First-principles data

Compound; Symmetry; System; Theory; Remark; γ_surf [J/m2]
fluorite-type LaH2 (110) surface; No. 225; slab thickness = 7.9 Å; DFT (r2SCAN); doubtful: it includes the strain energy of another functional's geometry; 0.93
WC-type NbN; P-6m2; (11-20) surface, 7.3 Å film; rev-vdW-DF2; doubtful: it includes the strain energy of another functional's geometry; 3.32
rhombohedral ordered Ga0.2Al0.8Sb (11-20) surface; No. 160; slab thickness = 4.4 Å; DFT (PBEsol); -; 0.52
Heusler TiCo2Sn; Fm-3m; (110) surface, 4.2 Å film; DFT (PBEsol); -; 1.73